Calculated properties

| compound | space group | method | remark | result |
|---|---|---|---|---|
| AgCaSr | #63 | r2SCAN meta-GGA | - | elastic constant (C11) 45.7 GPa; elastic constant (C12) 18.7 GPa; elastic constant (C13) 10.3 GPa; elastic constant (C22) 35.5 GPa; elastic constant (C23) 19.2 GPa; elastic constant (C33) 39.9 GPa |
| SnTa₂B | #194 | r2SCAN meta-GGA | - | elastic constant (C11) 236 GPa; elastic constant (C12) 130 GPa; elastic constant (C13) 140 GPa; elastic constant (C33) 286 GPa; elastic constant (C44) 126 GPa |
| Mo₂Ti₂C₃ | #12 | r2SCAN meta-GGA | - | elastic constant (C44) 141 GPa; elastic constant (C55) 121 GPa; elastic constant (C66) 192 GPa; elastic constant (C15) -5.8 GPa; elastic constant (C25) -10.2 GPa; elastic constant (C35) 29.5 GPa |
| ZnFe₂Se₄O₁₂ | #7 | r2SCAN+U | - | elastic constant (C11) 98.7 GPa; elastic constant (C12) 36.4 GPa; elastic constant (C13) 37.0 GPa; elastic constant (C22) 80.2 GPa; elastic constant (C23) 38.2 GPa; elastic constant (C33) 77.7 GPa |
| CuY₄SeS₂ | #10 | r2SCAN meta-GGA | - | elastic constant (C11) 133 GPa; elastic constant (C12) 44.4 GPa; elastic constant (C13) 61.9 GPa; elastic constant (C22) 142 GPa; elastic constant (C23) 64.8 GPa; elastic constant (C33) 115 GPa |
| Er₆CsCI₁₂ | #148 | r2SCAN+rVV10 | - | elastic constant (C15) 0.6 GPa |
| Au₄Ag₂CaGe | #166 | r2SCAN meta-GGA | elastically unstable | elastic constant (C11) 123 GPa; elastic constant (C12) 86.5 GPa; elastic constant (C13) 68.1 GPa; elastic constant (C33) 142 GPa; elastic constant (C44) -4.4 GPa; elastic constant (C14) -2.0 GPa |
| AgPt₃Y₂Si₄ | #115 | r2SCAN meta-GGA | - | elastic constant (C11) 233 GPa; elastic constant (C12) 89.9 GPa; elastic constant (C13) 128 GPa; elastic constant (C33) 230 GPa; elastic constant (C44) 65.9 GPa; elastic constant (C66) 44.0 GPa |
| CaAg₃O₁₃P₃ | #11 | r2SCAN meta-GGA | - | elastic constant (C11) 66.6 GPa; elastic constant (C12) 53.0 GPa; elastic constant (C13) 57.3 GPa; elastic constant (C22) 177 GPa; elastic constant (C23) 66.5 GPa; elastic constant (C33) 164 GPa |
| C₇H₆ClNO₄S | #2 | r2SCAN+rVV10 | - | elastic constant (C44) 8.6 GPa; elastic constant (C55) 12.7 GPa; elastic constant (C66) 10.7 GPa; elastic constant (C14) -4.4 GPa; elastic constant (C15) -10.8 GPa; elastic constant (C16) 9.8 GPa |
| Y3ONSe2 | C2/m | r2SCAN meta-GGA | - | elastic constant (C11) 150 GPa; elastic constant (C12) 46.2 GPa; elastic constant (C13) 40.1 GPa; elastic constant (C22) 167 GPa; elastic constant (C23) 59.3 GPa; elastic constant (C33) 143 GPa |
| TiY₄O₄Se₄ | #12 | r2SCAN meta-GGA | - | elastic constant (C44) 42.9 GPa; elastic constant (C55) 42.8 GPa; elastic constant (C66) 35.2 GPa; elastic constant (C15) 5.3 GPa; elastic constant (C25) -2.5 GPa; elastic constant (C35) 13.6 GPa |
| Ga₅IrHf | #123 | r2SCAN meta-GGA | - | elastic constant (C11) 205 GPa; elastic constant (C12) 62.8 GPa; elastic constant (C13) 99.6 GPa; elastic constant (C33) 209 GPa; elastic constant (C44) 45.7 GPa; elastic constant (C66) 33.0 GPa |
| Ga₃Co₂Sc | #63 | r2SCAN meta-GGA | - | elastic constant (C44) 56.4 GPa; elastic constant (C55) 59.2 GPa; elastic constant (C66) 28.5 GPa |
| MoHfBa₂O₆ | #139 | r2SCAN+U | - | elastic constant (C11) 322 GPa; elastic constant (C12) 122 GPa; elastic constant (C13) 86.2 GPa; elastic constant (C33) 322 GPa; elastic constant (C44) 66.3 GPa; elastic constant (C66) 132 GPa |
| AlBi₂Se₂BrCl₄ | #2 | r2SCAN+rVV10 | - | elastic constant (C11) 37.2 GPa; elastic constant (C12) 16.5 GPa; elastic constant (C13) 9.4 GPa; elastic constant (C22) 51.2 GPa; elastic constant (C23) 11.7 GPa; elastic constant (C33) 56.3 GPa |